Q: What does r2SCAN+rVV10 give for a Co atom (in C12H10Co2O6; bonded to 4 C and Co, and to O of the surface) of reacted dicobalt hexacarbonyl tert-butylacetylene (rearranged) on clean m-ZrO2(-111) (coverage 0.75 per nm²) (remark: other products may be lower)?
A: The smallest bond length d(Co–C) is 1.74 angstrom, the length of the longest cobalt–carbon bond is 1.99 angstrom, the bond length d(Co-Co) is 2.46 angstrom, the Co(adsorbate)-O(surface) bond distance is 1.95 angstrom and the vertical position with respect to the top non-H surface atom prior to adsorption is 1.8 angstrom.

Task: estimate the r²SCAN result for a C-on-O substitution in tetragonal rutile SnO2 (net spin 1 μB at charge +5 and 0 μB at charge +4, in a metastable form at charge +4) (remark: it has rearranged away from the named sites; one charge is never the lowest (negative U); the same atoms are lower as another defect; an unsure charge correction; from an extrapolated curve; such values missed their lab check).
Answer: lattice relaxation energy in charge state +4, starting from the relaxed structure of charge state +5 0.61 eV and electron–phonon coupling strength (Huang–Rhys factor) in charge state +4, from the geometry of charge state +5 24

Q: What does r2SCAN+rVV10 give for the reaction Si-O + NH3 → Si-NH2 + H-O of one molecule with one Si-O bond in glassy CaMgSi2O6 (at one 1.68 Å bond picked as typical, with the attacked Si bonded to 4 O, and the leaving O to 2 Si and 1 Mg at angles of 96° and 126° to the bond) (remark: not checked against measurements; a learned potential made the glass; other bonds change too; the search is unsure in glasses with a metal; includes a lasting rearrangement of the glass)?
A: The energy of the pre-reaction complex relative to the gas-phase molecule and the bare glass is 1.02 eV.

Q: What does LAK on r2SCAN geometries give for a Zn atom (bonded to 5 O; 3.70 Å from the defect) at an O vacancy with one H 3.9 Å away (charge -1; as H on metal; the missing O was bonded to 1 In and 3 Zn; the metals nearest to the vacant site are Zn at 1.5 Å, Zn at 1.7 Å, Zn at 1.8 Å, Zn at 2.6 Å and Zn at 2.9 Å) in a-In-Zn-O (cation ratio In:Zn = 1:3) (remark: such values missed their lab check; a learned potential made the glass; metals trap two of the electrons, and in HSE06 such forms are almost never as stable as charge +1)?
A: The QCC C_Q for Zn-67 is 18.4 MHz.

Q: What does r2SCAN+rVV10 on r2SCAN geometries give for the recoil ejection of MoN from the surface of initially bare Mo(110), then modified (added N: 7.2 per nm²) (kick along the outward normal to the group MoN as a whole with ligands that it shared with its neighbours, which has 10 Mo-Mo, 1 Mo-N and 2 N-Mo bonds to the surface and whose Mo lies 1.01 Å below the highest atom, 0.84 nm² cell at 0 K) (remark: the same calculation in r2SCAN missed its lab check on differences between elements' cohesive energies)?
A: The ΔE for removal of neutral MoN to infinity (all atoms frozen) is 12.21 eV.

Task: estimate the r2SCAN+rVV10 + harmonic transition-state theory on rescaled r2SCAN geometries and vibrations result for F_i migration in WSi2 in I4/mmm (in the slowest direction, along [001]) (remark: not checked against measurements; most of the impurity would be trapped at vacancies, so a measured diffusivity would be lower).
Answer: log₁₀ D (D in m²/s) at 100 °C -14.5, log₁₀ D (D in m²/s) at 400 °C -10.9, log₁₀ D (D in m²/s) at 800 °C -9.3, diffusion Ea (local Arrhenius slope, 400 °C) 0.59 eV and log₁₀[D₀/(m² s⁻¹)] at 400 °C -6.4

Q: What does transition-state theory with Eckart tunneling on PW6B95-D3(BJ)//ωB97X-D3(BJ) give for the protonolysis reaction SiF4(g) + CH3C(O)OH(g) → SiF3OC(CH3)(O)(g) + HF(g) (remark: the same calculation in ωB97M-V missed its lab check on rates; part of the path wasn't followed, so the barrier may be higher)?
A: The log10(k∞/cm³ molecule⁻¹ s⁻¹) at 100 °C is -19.8, the log10(k∞/cm³ molecule⁻¹ s⁻¹) at 200 °C is -18.6, the log10(k∞/cm³ molecule⁻¹ s⁻¹) at 300 °C is -17.8 and the log10(k∞/cm³ molecule⁻¹ s⁻¹) at 400 °C is -17.2.

Q: What does B3LYP-D4/C-PCM give for the fifth transition state in the aqueous cleavage of the Si-O bond of Si(OH)3-OB(OH)3⁻ (a cluster model of borosilicate glass) by HF with HCl (3 further explicit waters, etchant at 1 mol/L, its parts already together, associative path; at this point: Si-O breaks)?
A: The length of the Si–O bond to the leaving group is 2.637 angstrom and the imaginary frequency (absolute value) is 55 1/cm.

Task: estimate the PBEsol on HSE06 geometries result for a pair made of Pt on a lattice site and Na at an interstitial site in Si-I (charge 0, spin 1/2, about C1 symmetry, nucleus: Pt with 4 Si at 2.32 to 2.38 Å and 1 Na at 2.67 Å, part of the defect and with the most spin) (remark: transition-metal guests' couplings missed their lab check; the ground state is unsure; much of the isotropic part may be the PAW potential's error; the orbital term is left out, and may be large).
Answer: isotropic hyperfine interaction a_iso with platinum-195 -82.0 MHz

Q: What does r2SCAN ΔSCF on HSE06 geometries give for an O atom (bonded to 1 Al at 1.82 Å and 2 Zr at 2.08 to 2.13 Å; 2.5 Å from the defect's centre; at the interface) at an O vacancy (charge 0; 1.8 Å into the amorphous ZrO2 from the interface) in a stack of a-ZrO2 on a-Al2O3 (remark: atoms' shifts narrowly missed their lab check; one small model of the interface)?
A: The O 1s binding energy shift with respect to the same atom without the defect is 0.10 eV.

Q: What does PBE0-D3(BJ)/SMD//B3LYP-D4 give for Si-F hydrolysis of Si(SiH3)3-F by H2O (halogen-etched Si cluster model, aqueous) (6 further explicit waters, in pure water, an alternative to the lowest path found, associative path) (remark: this method missed its lab check; rough, as a constrained structure stands in for a saddle)?
A: The Gibbs free energy barrier at 25 °C (largest rise from the reactants or any preceding minimum) is 56.9 kJ mol⁻¹.

Q: What does ωB97X-D3(BJ) give for the gas-phase reaction MoO2Br2 + SiF(OSiH3)3 → MoO2BrF + SiBr(OSiH3)3 (second reactant: a molecular model of a fluoride; surface modeled: silica)?
A: The ΔrS(298 K, 1 bar) is 11.9 J/(mol K).

Q: What does r²SCAN give for Re diffusion by exchange with a vacancy in MoP in P-6m2 (on Mo's site, paired with a vacancy of Mo) (remark: not checked against measurements; activation energies built on it missed their lab check)?
A: The Em in the (001) plane is 4.08 eV, the upper-bound activation energy for migration in three dimensions is 5.53 eV and the highest saddle-point energy for solute jumps, relative to the most stable solute–vacancy pair is 4.08 eV.

Task: estimate the r²SCAN result for In_i migration in zinc-blende AlAs (path: the lowest for long-range travel, charge +3) (remark: not checked against measurements).
Answer: migration barrier 1.55 eV

Q: What does rev-vdW-DF2 give for Ni(CH3)Cl(ads) on NiAl(100) with Al termination?
A: The d_Ni–Cl of the adsorbed species is 2.36 angstrom.

Task: estimate the r2SCAN with semicore states result for an In atom (bonded to 6 O at 2.05 to 2.62 Å) in a-In-Ga-O (cation ratio In:Ga = 3:1) (defect-free, quenched sample 5) (remark: such values missed their lab check, which had only other elements; a learned potential made the glass; the sign means little, as η is near 1).
Answer: ¹¹⁵In quadrupole coupling C_Q (eQV_zz/h) 305 MHz

Q: What does PBEsol (partly with r2SCAN force constants) + T-matrix give for a H-on-N substitution in β-Si3N4 (2c (on the threefold axis) N site, charge +2) (remark: not checked against measurements; the defect's scattering is probably a little low; a charged defect's resonance can depend on the cell's size; this method makes the pure crystal's conductivity far too high; rough, as a distortion around the defect is nearly unstable)?
A: The ν_res, lowest resonant scattering frequency of phonons, sharp or broad, from phase shifts is 3.6 THz.

Task: estimate the optB88-vdW//rev-vdW-DF2 result for the reaction SiH2Cl2* → SiHCl2* + H* on Si-terminated PtSi(011) (axes b < a < c) precovered with 3.8 CH3 per nm² (1.58 nm² cell) (remark: not checked against measurements).
Answer: surface reaction energy ΔE, each adsorbate in its own cell -1.23 eV

Q: What does G0W0@ωB97X-D3(BJ)//ωB97X-D3(BJ) give for gaseous AlH2(nBu) (name: butyldihydridoaluminium)?
A: The negative of the energy of occupied level 1 relative to vacuum, counted from the highest, degenerate levels grouped is 9.8 eV.

Q: What does HSE06 give for a Sr-on-Si substitution in zinc-blende GeSi in F-43m (ordered model, neutral, Sr relaxed off the site, like an interstitial beside a vacancy) (remark: rough, as its electronic state depends on the k-points; rough, as an atom is too loosely held to be harmonic)?
A: The longitudinal force constant between Sr and each of the 2 nearest Ge atoms neighboring it or its starting site is 4.4 eV/Å² and the longitudinal spring constant between strontium and its 3rd through 4th nearest germanium atoms among the neighbors of its relaxed and initial positions is 3.9 eV/Å².

Q: What does rev-vdW-DF2 on r2SCAN+rVV10 geometries give for the reaction Si-F + H2S → Si-SH + HF of one molecule with one Si-F bond in F-doped silicon oxide (SiOF) with 7 at.% F (amorphous Si36F8O68 model) (at one 1.58 Å bond picked as typical, with the attacked Si bonded to F at 1.58, O at 1.60, O at 1.60 and O at 1.62 Å, and the leaving F to 1 Si) (remark: the same calculation in r2SCAN+rVV10 missed its lab check on reaction energies; the glass is a bond-switching model)?
A: The ΔEr (free gas + empty glass → reacted glass + free gaseous byproduct, < 0 if favorable) is 0.91 eV.

Q: What does r2SCAN+rVV10 give for one N2 molecule in glassy HfAl2O5 (at one cell's lowest site, centred 0.67 Å from the nearest atom of the undisturbed glass, closest contact N to Al 2.02 Å, at rest) (remark: a learned potential made the glass; bonds of the glass change; for the intact gas, which may also react with the glass)?
A: The net Bader charge on the molecule is -0.18 e, the internuclear distance of the molecule's bond is 1.115 angstrom, the max. atomic displ. (host atoms) is 2.80 angstrom, the ΔE_strain of the amorphous host is 0.49 eV and the residual strain energy E_strain after removing the gas is 0.14 eV.

Q: What does rev-vdW-DF2 give for atomic fluorine adsorbed on rhodium (100)?
A: The change in zero-point vibrational energy (ZPVE) upon adsorption is 0.04 eV, the q_ads (Bader) is -0.61 e, the Δφ on adsorption at 1.16 nm² per adsorbate is 0.18 eV and the top harmonic vibrational frequency of the adsorbed species is 357 1/cm.

Q: What does PBEsol give for the band of the Si-O stretch of OH bonded to Si (the higher in wavenumber of 2 such; one mode per cell) at the reacting site after the step O-SiH3* + H2O → O-SiH2(OH)* + H2 (earlier: SiH3(NiPr2) binds at O-H and loses NiPr2 as HNiPr2) on alpha-cristobalite SiO2 (101) surface carrying 4.9 × 10¹⁴ single silanols/cm² (1.6 nm² cell) (remark: not checked against measurements; the product may have lower forms; rough, from few k-points)?
A: The in-plane IR intensity per cell (x + y) is 82 km/mol.